Computed values

B$_{4}$Co$_{5}$Hf$_{2}$ in No. 69 by r2SCAN => ρλ along the worst axis 25.2 ×10⁻¹⁶ Ω m²
Al$_{3}$CuY$_{3}$ in No. 12 by r2SCAN => ρλ along the worst axis 42.0 ×10⁻¹⁶ Ω m², current spin polarisation P 10 %
GaNiTa$_{4}$ in No. 97 by r2SCAN => ρλ along the worst axis 14.2 ×10⁻¹⁶ Ω m²
Fe$_{3}$MnTi$_{2}$ in No. 166 by r2SCAN => ρλ along the worst axis 20.2 ×10⁻¹⁶ Ω m², current spin polarisation P 20 %
BaCuIrRh in No. 160 by r2SCAN => ρλ along the worst axis 157 ×10⁻¹⁶ Ω m², current spin polarisation P 14 %
AlIrTi in No. 194 by r2SCAN => ρλ along the worst axis 13.0 ×10⁻¹⁶ Ω m², current spin polarisation P 15 %
Mg$_{2}$N$_{4}$NbTa in No. 10 by r2SCAN => ρλ along the worst axis 42.6 ×10⁻¹⁶ Ω m²
B$_{4}$C$_{3}$Ni$_{4}$Y$_{3}$ in No. 139 by r2SCAN => ρλ along the worst axis 30.2 ×10⁻¹⁶ Ω m²
Ga$_{3}$Nb$_{4}$Ta in No. 140 by r2SCAN => ρλ along the worst axis 34.9 ×10⁻¹⁶ Ω m²
Al$_{3}$MnTa$_{2}$ in No. 166 by r2SCAN => ρλ along the worst axis 29.7 ×10⁻¹⁶ Ω m²
InMnPd$_{4}$ in No. 12 by r2SCAN => ρλ along the worst axis 21.1 ×10⁻¹⁶ Ω m²
Fe$_{2}$La$_{2}$Ni$_{15}$ in No. 166 by r2SCAN => ρλ along the worst axis 18.2 ×10⁻¹⁶ Ω m², current spin polarisation P 55 %